r2SCAN on HSE06 geometries predicts that the S<sub>N</sub>-Si<sub>Al</sub> complex in wurtzite aluminum nitride (charge +1, spin 1/2, about Cs symmetry, nucleus: N with 1 Si at 1.77 Å and 3 Al at 1.91 to 1.94 Å, 1.77 Å from the atom with the most spin, mean of 2 alike) (remark: in a test radical the isotropic part was over 25% off the all-electron value) has an isotropic part of the nitrogen-14 hyperfine tensor of 38.4 MHz and a ¹⁴N anisotropic hyperfine constant b (A∥ = a + 2b) of 3.33 MHz.